DFT results

r2SCAN predicts that the Cl_Si substitutional defect at the (011) twin boundary in C54-type TiSi2 (in place of one silicon atom 1.1 Å off the boundary plane, one impurity atom per 1.13 nm², indexed with a < b < c) (remark: not checked against measurements) has a segregation energy from substitutional solution in the TiSi2 bulk (negative when the solute is bound) of 0.34 eV.